| Compound | Case | Theory | Remark | Result |
|---|---|---|---|---|
| tricarbonyl(1,3-cyclohexadiene)ruthenium adsorbed on Si(100)-(2×1), with one H on each dimer atom | coverage 0.85 per nm², intact | RPBE-D3//r2SCAN+rVV10 | not checked against measurements | energy of adsorption, negative when adsorption is favorable -0.46 eV |
| F atom adsorbed on bare GaP(110) | coverage of 0.80 nm⁻² | RPBE-D3//r2SCAN+rVV10 | the same calculation in r2SCAN+rVV10 missed its lab check | energy of adsorption, negative when adsorption is favorable -3.46 eV; ΔE_ads relative to ½ F2(g) -2.48 eV |
| Rh(111) with adsorbed RhF3 | - | optB88-vdW//rev-vdW-DF2 | the same calculation in rev-vdW-DF2 missed its lab check; some starts fell apart, so it may be short-lived | Ead (negative = bound) -3.75 eV; formation energy relative to Rh(s), HF(g) and H2(g) 0.82 eV |
| (CH3)3CNH2 adsorbed on Si-terminated hexagonal MoSi2(10-11) | - | r2SCAN+rVV10//rev-vdW-DF2 | the same calculation in rev-vdW-DF2 missed its lab check | Ead (negative = bound) -1.37 eV; formation energy (gas-phase references: CH4, NH3, H2) 1.56 eV |
| EtSH adsorbed on bare anatase TiO2(101) | coverage 0.86 per nm², intact | RPA+rSE@PBEsol//r2SCAN+rVV10 | this method missed its lab check | energy of adsorption, negative when adsorption is favorable -1.15 eV |
| atomic F adsorbed on bare 4H-SiC(11-20) | coverage of 0.93 nm⁻² | r2SCAN+rVV10 | this method missed its lab check | energy of adsorption, negative when adsorption is favorable -5.49 eV; ΔE_ads relative to ½ F2(g) -4.62 eV |
| H2S precursor or reactant on an unpassivated β-Si3N4(0001) surface | non-dissociative adsorption, θ = 0.67 nm⁻² | ωB97M-V//r2SCAN+rVV10 | not checked against measurements; the surface is metastable, as it has a lower form; at best metastable, as a reacted form is lower in r2SCAN+rVV10 | energy of adsorption, negative when adsorption is favorable -1.47 eV |
| MoCl5 adsorbed on hydroxylated α-quartz SiO2(0001) with 9.7 geminal OH groups per nm² | non-dissociative adsorption, θ = 0.70 nm⁻² | rev-vdW-DF2//r2SCAN+rVV10 | the same calculation in r2SCAN+rVV10 missed its lab check | energy of adsorption, negative when adsorption is favorable -0.67 eV |
| NH3/C54-TiSi2(001), clean surface | non-dissociative adsorption, θ = 0.64 nm⁻² | RPA@PBEsol//r2SCAN+rVV10 | not checked against measurements; the thin slab distorts; the surface is metastable, as it has a lower form | energy of adsorption, negative when adsorption is favorable -1.19 eV |
| NH3 on O/Ru(10-15) at an O precoverage of 8.9 atoms/nm² | lateral cell area: 1.35 nm² | r2SCAN+rVV10//rev-vdW-DF2 | the same calculation in rev-vdW-DF2 missed its lab check on clean surfaces; the layer rearranges into a higher form than its reference, and a lower one may exist; the search may have missed a lower arrangement of the layer | Ead (negative = bound) -1.68 eV; change in adsorption energy relative to the clean surface (positive = weaker binding) -0.19 eV |
| CF4(ads) on surface-fluorinated monoclinic-phase HfO2(-111) with 18.3 F per 100 Å² | non-dissociative adsorption, θ = 0.76 nm⁻² | RPBE-D3//r2SCAN+rVV10 | not checked against measurements; the surface is metastable, as it has a lower form | energy of adsorption, negative when adsorption is favorable -0.08 eV |
| TiBr4/RuAl(110), clean surface | non-dissociative adsorption, θ = 1.00 nm⁻² | rev-vdW-DF2 | the same calculation in r2SCAN+rVV10 missed its lab check; partly dissociated, with a bond stretched by over 18%; at best metastable, as a reacted form is lower in r2SCAN+rVV10 | energy of adsorption, negative when adsorption is favorable -3.54 eV |
| Al(CH3)3 adsorbed on Al-terminated θ-CuAl2(001) precovered with 6.8 CH3 per nm² | 1.46 nm² cell | rev-vdW-DF2 | this method missed its lab check on clean surfaces; the surface itself rearranges | Ead (negative = bound) -0.50 eV |
| HN(CH3)2 adsorbate on Mo3Si(110), Si-terminated | - | optB88-vdW//rev-vdW-DF2 | the same calculation in rev-vdW-DF2 missed its lab check | Ead (negative = bound) -1.26 eV; formation energy (gas-phase references: CH4, NH3, H2) 0.62 eV |
| W(110) with adsorbed BCl3 | - | optB88-vdW//rev-vdW-DF2 | the same calculation in rev-vdW-DF2 missed its lab check | Ead (negative = bound) -2.01 eV; formation energy (gas-phase references: HCl, BH3, H2) -4.43 eV |
| ZrCp(NMe2)3 adsorbed on bare NiSi(010), in the setting Pnma, whose b is the shortest axis | non-dissociative adsorption, θ = 0.44 nm⁻² | r2SCAN+rVV10 | not checked against measurements; the thin slab distorts; the surface is metastable, as it has a lower form | energy of adsorption, negative when adsorption is favorable -2.64 eV |
| adsorbed SiCl4 on Si/Ti-terminated Ti5Si3(0001) | - | r2SCAN+rVV10//rev-vdW-DF2 | the same calculation in rev-vdW-DF2 missed its lab check; run without spin, with rev-vdW-DF2's change with spin added; the program warned about an electronic state; some starts fell apart, so it may be short-lived | Ead (negative = bound) -2.31 eV; formation energy (gas-phase references: HCl, SiH4, H2) -5.64 eV |
| H2 adsorbed on hydroxylated monoclinic ZrO2(-111), with 4.5 bridging OH per nm² | coverage 0.75 per nm², intact | r2SCAN+rVV10 | not checked against measurements | energy of adsorption, negative when adsorption is favorable -0.18 eV |
| CO2 on Al-terminated γ-TiAl(110) | - | r2SCAN+rVV10//rev-vdW-DF2 | the same calculation in rev-vdW-DF2 missed its lab check; the slab's lower magnetic state isn't used | Ead (negative = bound) -1.26 eV; formation energy (gas-phase references: H2O, CH4, H2) 1.07 eV |
| tricarbonyl(1,3-cyclohexadiene)ruthenium adsorbed on bare monoclinic WO3(001) | non-dissociative adsorption, θ = 0.92 nm⁻² | ωB97M-V//r2SCAN+rVV10 | not checked against measurements | energy of adsorption, negative when adsorption is favorable -0.96 eV |
| NbCl5 adsorbate on NbSi2(10-12), Si-terminated | - | rev-vdW-DF2 | this method missed its lab check | Ead (negative = bound) -2.58 eV; formation energy relative to Nb(s), HCl(g) and H2(g) -6.11 eV |
| adsorbed HF on an unsupported MoS2 monolayer | non-dissociative adsorption, θ = 0.72 nm⁻² | RPA@PBEsol//r2SCAN+rVV10 | not checked against measurements | energy of adsorption, negative when adsorption is favorable -0.07 eV |
| hexafluorobutadiene adsorbed on bare amorphous InGaZnO4 | coverage 0.86 per nm², intact | ωB97M-V//r2SCAN+rVV10 | not checked against measurements; one small patch, and a learned potential made the glass; a bond of the surface opens | energy of adsorption, negative when adsorption is favorable -3.38 eV |
| AlMe2Cl adsorbed on Mo(110), with half a layer of O in threefold hollows (2×1) | non-dissociative adsorption, θ = 0.89 nm⁻² | RPA@PBEsol//r2SCAN+rVV10 | not checked against measurements; counts from the monomer, though the vapour can be largely dimers; at best metastable, as a reacted form is lower in r2SCAN+rVV10 | energy of adsorption, negative when adsorption is favorable -1.88 eV |